First-principles data

crystal, symmetry, case, functional, remark, photoluminescence linewidth at 0 K for recombination of a valence-band hole with the defect in charge state -2 [eV]
monoclinic HfO2, P21/c, "La on Hf's site next to interstitial Cu, net spin 1 μB at charge -1 and 0 μB at charge -2", DFT (r2SCAN), one charge is never the lowest (negative U); the host also self-traps holes; such values missed their lab check, 0.49